DFT results

compound & case & theory & remark & most stable charge state from the VBM to the CBM of 4H-SiC [e] \\
\hline
missing O atom near the interface of SiO2 with 4H-SiC(1-100) & 2.6 Å into the amorphous SiO2 from interface 2, at a site bonded to 2 Si & TASK & one site in one model; shallow levels aren't counted & 0.00 \\